DFT results

Pt4Si [Cmmm] by r2SCAN → E_form -0.47 eV atom⁻¹
RbKMn2Ga4(PO4)6·4H2O [C2] by r2SCAN+U → E_form -2.15 eV atom⁻¹